Simulation summary

| Crystal | Space group | System | Functional | net magnetic moment μ [μB per atom] |
|---|---|---|---|---|
| intermetallic CrPd₄ | - | film with its surfaces parallel to the (001) planes, about 8 Å thick, with vanadium in place of the outermost chromium | HSE06 | 0.62 |
| tetragonal intermetallic Fe₅Pt₃Pd₂ (101) surface | No. 123 | d_slab = 10.6 Å | MGGAC | 1.80 |
| monoclinic potassium iron silver fluoride KFeAgF₆ (100) surface | No. 5 | d_slab = 11.8 Å | HSE06 | 0.44 |
| monoclinic intermetallic RuCoNi | No. 12 | - | LDA | 0.46 |
| monoclinic intermetallic Ta₅Fe | No. 12 | - | PBEsol | 0.02 |
| IrNi5 | Amm2 | (010) surface, 5.1 Å film | HSE06 | 1.00 |
| Heusler TmPd₂Sn (110) surface | - | d_slab = 4.7 Å | PBEsol | 0.32 |
| LaRuCo2 | R3m | - | HSE06 | 1.01 |